Ga4As3Bi in P-43m, shear strain of +4.5% between the [001] and [110] directions | GFN1-xTB (tight binding) | elastic strain energy 4.498 meV per atom | shearing stress (τ) 1.211 GPa
Ga3AlPAs3 in Pmm2, +1.5% uniaxial strain along [100] | r2SCAN | elastic strain energy 1.836 meV per atom | uniaxial tensile stress (negative in compression) 1.812 GPa
Mn2CoInN in P4/mmm, +2% (001) biaxial strain | PBEsol (remark: doubtful) | elastic strain energy 11.00 meV per atom
CuInBr4 in C2/m, +1.2% (100) biaxial strain | PET-MAD-S 1.6+D3(BJ) (machine-learned potential) | elastic strain energy 1.633 meV per atom | average in-plane stress (tensile positive) 0.820 GPa
LiLu2NbO6 in P2_1/c, +0.8% (010) biaxial strain | r²SCAN+SOC | elastic strain energy 0.780 meV per atom | average in-plane stress (tensile positive) 1.332 GPa
Ti4PtNiAl6 in Imm2, +0.5% biaxial strain in the (001) plane | MACE-MPA-0 (machine-learned potential) | elastic strain energy 0.392 meV per atom | average in-plane stress (tensile positive) 0.816 GPa
Zn3STe2 in P3m1, +0.5% uniaxial strain along [1-100] | PBEsol | elastic strain energy 0.095 meV per atom | uniaxial tensile stress (negative in compression) 0.334 GPa
ordered Cd0.5Hg0.25Zn0.25S in Pm, +1.5% (001) biaxial strain | SevenNet-l3i5+D3(BJ) (machine-learned potential) | elastic strain energy 2.491 meV per atom | average in-plane stress (tensile positive) 1.114 GPa